LDA predicts that Ni$_6$Al$_2$In$_7$ [R3, #146] (remark: doubtful: it includes the strain energy of another functional's geometry) has an energy of mixing from Ni2In3 and Ni2Al3 in the P-3m1 structure of 40.93 meV/atom.